DFT results

According to transition-state theory on ωB97M-V//r2SCAN+rVV10, the reaction O-SnMe(NMe2)2* + H2O → O-SnMe(NMe2)(OH)* + HNMe2 (co-reactant's ligand exchange; following O-H* + SnMe(NMe2)3 → O-SnMe(NMe2)2* + HNMe2; the grafted Sn is bonded to one O and one OH of the surface) on hydroxylated beta-Ga2O3 (010) surface with 5.8 terminal and 5.8 bridging OH groups per square nanometre (slab model with a 1.37 nm² lateral cell) (remark: r2SCAN+rVV10 missed its lab check on barriers; a higher saddle may lie on the way; the barrier may be largely the molecule's release from another site) has a common logarithm of the barrier-crossing frequency per free site, in s⁻¹, from the gas at 1 Torr and 100 °C of -0.7, a common logarithm of the barrier-crossing frequency per free site, in s⁻¹, from the gas at 1 Torr and 200 °C of -0.3, a common logarithm of the barrier-crossing frequency per free site, in s⁻¹, from the gas at 1 Torr and 300 °C of 0.0, a common logarithm of the barrier-crossing frequency per free site, in s⁻¹, from the gas at 1 Torr and 400 °C of 0.3, a log10 k_ads→TS (k in s⁻¹) at 100 °C of 1.0 and a log10 k_ads→TS (k in s⁻¹) at 200 °C of 3.4.
At the transition-state theory on r2SCAN+rVV10 level, the reaction O-H* + WF6 → O-WF5* + HF (first ligand exchange) on GaAs(110) with OH on every surface Ga and H on every surface As, one per atom (slab model with a 1.35 nm² lateral cell) (remark: this method missed its lab check on barriers) shows a common logarithm of the barrier-crossing frequency per free site, in s⁻¹, from the gas at 1 Torr and 200 °C of 2.1, a common logarithm of the barrier-crossing frequency per free site, in s⁻¹, from the gas at 1 Torr and 300 °C of 1.8, a common logarithm of the barrier-crossing frequency per free site, in s⁻¹, from the gas at 1 Torr and 400 °C of 1.5, a log10 k_ads→TS (k in s⁻¹) at 100 °C of 1.0, a log10 k_ads→TS (k in s⁻¹) at 200 °C of 3.6 and a log10 k_ads→TS (k in s⁻¹) at 300 °C of 5.3.
At the transition-state theory on r2SCAN+rVV10 level, the etch step (*Si)2(*SiF)SiF + NF3(g) → (*Si)(*SiF)SiF2 + *Si(NF2) (NF3 breaking the Si-Si back bond) on Si(100)-(2×1), with one F on each dimer atom (1.18 nm² cell) (remark: this method missed its lab check on barriers; a lower path may exist; other bonds change too) shows a log10 of the elementary-step rate per free surface site in s⁻¹ from the gas at p = 1 Torr and T = 25 °C of -1.9, a log10 of the elementary-step rate per free surface site in s⁻¹ from the gas at p = 1 Torr and T = 250 °C of 0.0, a log10 of the elementary-step rate per free surface site in s⁻¹ from the gas at p = 1 Torr and T = 600 °C of 1.2, a log10 of the elementary-step rate constant in s⁻¹ from the adsorbed state at T = 25 °C of 4.6, a log10 of the elementary-step rate constant in s⁻¹ from the adsorbed state at T = 250 °C of 8.1 and a log10 of the elementary-step rate constant in s⁻¹ from the adsorbed state at T = 600 °C of 9.9.
At the transition-state theory on rev-vdW-DF2//r2SCAN+rVV10 level, the etch step CH2F2(g) → CH2F (on 1 Hf and 1 O) + F (on 2 Hf), with the surface's Hf-O parted (CH2F2 breaking its C-F bond) on clean m-HfO2(001) (periodic surface cell, 1.06 nm² in area) (remark: not checked against measurements; the surface is metastable, as it has a lower form) shows a log10 of the gas-surface reaction rate per open site in s⁻¹ at 1 Torr and 25 °C, gas phase as the initial state of -4.9, a log10 of the gas-surface reaction rate per open site in s⁻¹ at 1 Torr and 250 °C, gas phase as the initial state of -2.2, a log10 of the gas-surface reaction rate per open site in s⁻¹ at 1 Torr and 600 °C, gas phase as the initial state of -0.5, a log10 k_ads→TS (s⁻¹) at 25 °C, adsorbed state as reactant of -3.1, a log10 k_ads→TS (s⁻¹) at 250 °C, adsorbed state as reactant of 3.5 and a log10 k_ads→TS (s⁻¹) at 600 °C, adsorbed state as reactant of 7.1.
At the transition-state theory on r2SCAN+rVV10 level, the reaction O-SnBr3* + H2O → O-SnBr2(OH)* + HBr (co-reactant's ligand exchange; following O-H* + SnBr4 → O-SnBr3* + HBr; the grafted Sn is bonded to three O of the surface) on amorphous InGaZnO4 with 6.9 OH/nm² (slab model with a 1.16 nm² lateral cell) (remark: this method missed its lab check on barriers; a lower path may exist; one patch of a glass that a learned potential made; other bonds change too; the barrier may be largely the molecule's release from another site; the products lie above the transition state; the saddle may be that of another motion) shows a common logarithm of the barrier-crossing frequency per free site, in s⁻¹, from the gas at 1 Torr and 300 °C of -0.7, a common logarithm of the barrier-crossing frequency per free site, in s⁻¹, from the gas at 1 Torr and 400 °C of -0.2, a log10 k_ads→TS (k in s⁻¹) at 100 °C of -6.5, a log10 k_ads→TS (k in s⁻¹) at 200 °C of -2.3, a log10 k_ads→TS (k in s⁻¹) at 300 °C of 0.5 and a log10 k_ads→TS (k in s⁻¹) at 400 °C of 2.5.
At the transition-state theory on rev-vdW-DF2//r2SCAN+rVV10 level, the etch step (*N)2(*NH)SiH + H2O(g) → (*N)2(*NH)Si(OH) + H2(g) (H2O replacing H) on β-Si3N4(0001) surface with 6.0 Si-H and 6.0 NH groups per nm² (simulation box with 1.50 nm² in-plane area) (remark: r2SCAN+rVV10 missed its lab check on barriers) shows a log10 of the elementary-step rate per free surface site in s⁻¹ from the gas at p = 1 Torr and T = 25 °C of -19.2, a log10 of the elementary-step rate per free surface site in s⁻¹ from the gas at p = 1 Torr and T = 250 °C of -10.4, a log10 of the elementary-step rate per free surface site in s⁻¹ from the gas at p = 1 Torr and T = 600 °C of -5.6, a log10 of the elementary-step rate constant in s⁻¹ from the adsorbed state at T = 25 °C of -14.3, a log10 of the elementary-step rate constant in s⁻¹ from the adsorbed state at T = 250 °C of -3.4 and a log10 of the elementary-step rate constant in s⁻¹ from the adsorbed state at T = 600 °C of 2.4.
At the transition-state theory on ωB97M-V//r2SCAN+rVV10 level, the reaction O-H* + Si2Cl6 → O-Si(SiCl3)Cl2* + HCl (first ligand exchange; SiCl3 = trichlorosilyl) on AlN(10-10) with OH on every surface Al and H on every surface N, one per atom (slab model with a 0.93 nm² lateral cell) (remark: r2SCAN+rVV10 missed its lab check on barriers; a barrierless path may exist; a lower path may exist) shows a common logarithm of the barrier-crossing frequency per free site, in s⁻¹, from the gas at 1 Torr and 100 °C of 2.7, a common logarithm of the barrier-crossing frequency per free site, in s⁻¹, from the gas at 1 Torr and 200 °C of 2.0, a common logarithm of the barrier-crossing frequency per free site, in s⁻¹, from the gas at 1 Torr and 300 °C of 1.5, a common logarithm of the barrier-crossing frequency per free site, in s⁻¹, from the gas at 1 Torr and 400 °C of 1.2, a log10 k_ads→TS (k in s⁻¹) at 100 °C of 5.8 and a log10 k_ads→TS (k in s⁻¹) at 200 °C of 7.1.
According to transition-state theory on RPBE//r2SCAN+rVV10, the ligand transfer F* + SiHCl(CH3)2 → H* + SiFCl(CH3)2, which hands H to a top Mg atom (originally bonded to 5 F) on MgF2 (110) (periodic surface cell, 1.58 nm² in area) (remark: r2SCAN+rVV10 missed its lab check on barriers; a lower path may exist; the barrier may be largely the molecule's release from another site; the products lie above the transition state) has a log10 of the gas-surface reaction rate per open site in s⁻¹ at 1 Torr and 150 °C, gas phase as the initial state of -19.5, a log10 of the gas-surface reaction rate per open site in s⁻¹ at 1 Torr and 250 °C, gas phase as the initial state of -15.7 and a log10 of the gas-surface reaction rate per open site in s⁻¹ at 1 Torr and 350 °C, gas phase as the initial state of -13.1.
At the transition-state theory on RPBE//r2SCAN+rVV10 level, the etch step *TiF + HF(g) → *TiF-F + H (on 1 O) (HF splitting its H-F bond; once the site has reacted with 1 HF) on bare rutile-phase TiO2(110) slab (periodic surface cell, 1.15 nm² in area) (remark: not checked against measurements; a higher saddle may lie on the way; sensitive to the slab's thickness) shows a log10 of the gas-surface reaction rate per open site in s⁻¹ at 1 Torr and 250 °C, gas phase as the initial state of -0.6, a log10 of the gas-surface reaction rate per open site in s⁻¹ at 1 Torr and 600 °C, gas phase as the initial state of 0.7, a log10 k_ads→TS (s⁻¹) at 25 °C, adsorbed state as reactant of 4.4 and a log10 k_ads→TS (s⁻¹) at 250 °C, adsorbed state as reactant of 8.2.
According to transition-state theory on ωB97M-V//r2SCAN+rVV10, the ligand transfer Cl* + HI → I* + HCl, which hands I to a top Cu atom (originally bonded to 3 Cl) on CuCl(110) (1.60 nm² cell) (remark: r2SCAN+rVV10 missed its lab check on barriers; a lower path may exist; the whole slab distorted, so it may not be the real surface) has a log10 of the gas-surface reaction rate per open site in s⁻¹ at 1 Torr and 150 °C, gas phase as the initial state of 0.3, a log10 of the gas-surface reaction rate per open site in s⁻¹ at 1 Torr and 250 °C, gas phase as the initial state of 0.6, a log10 of the gas-surface reaction rate per open site in s⁻¹ at 1 Torr and 350 °C, gas phase as the initial state of 0.7, a log10 k_ads→TS (s⁻¹) at 150 °C, adsorbed state as reactant of 6.7, a log10 k_ads→TS (s⁻¹) at 250 °C, adsorbed state as reactant of 7.7 and a log10 k_ads→TS (s⁻¹) at 350 °C, adsorbed state as reactant of 8.3.
At the transition-state theory on RPBE//r2SCAN+rVV10 level, the etch step (*NH)SiF2(CH3) + H2O(g) → *NH2 + SiF2(CH3)(OH)(g) (H2O breaking the last Si-N back bond) on α-cristobalite SiO2(101) at a single-silanol coverage of 4.9 groups/nm² (simulation box with 1.63 nm² in-plane area) (remark: r2SCAN+rVV10 missed its lab check on barriers) shows a log10 of the elementary-step rate per free surface site in s⁻¹ from the gas at p = 1 Torr and T = 25 °C of -15.0, a log10 of the elementary-step rate per free surface site in s⁻¹ from the gas at p = 1 Torr and T = 250 °C of -7.7, a log10 of the elementary-step rate per free surface site in s⁻¹ from the gas at p = 1 Torr and T = 600 °C of -3.7, a log10 of the elementary-step rate constant in s⁻¹ from the adsorbed state at T = 25 °C of -7.7 and a log10 of the elementary-step rate constant in s⁻¹ from the adsorbed state at T = 250 °C of 1.1.
At the transition-state theory on HSE06-D3(BJ)//r2SCAN+rVV10 with a ωB97M-V cluster correction level, the etch step (*Ge)(*GeF)GeF2 + H2O(g) → (*Ge)GeF2(OH) + *GeHF (H2O breaking the Ge-Ge chain bond; once the site has reacted with 1 F2) on Ge(110) with a single fluorine atom chemisorbed on each first-layer germanium atom (simulation box with 1.36 nm² in-plane area) (remark: r2SCAN+rVV10 missed its lab check on barriers) shows a log10 of the elementary-step rate per free surface site in s⁻¹ from the gas at p = 1 Torr and T = 25 °C of -5.6, a log10 of the elementary-step rate per free surface site in s⁻¹ from the gas at p = 1 Torr and T = 250 °C of -2.7, a log10 of the elementary-step rate per free surface site in s⁻¹ from the gas at p = 1 Torr and T = 600 °C of -1.0, a log10 of the elementary-step rate constant in s⁻¹ from the adsorbed state at T = 25 °C of -4.8, a log10 of the elementary-step rate constant in s⁻¹ from the adsorbed state at T = 250 °C of 2.4 and a log10 of the elementary-step rate constant in s⁻¹ from the adsorbed state at T = 600 °C of 6.3.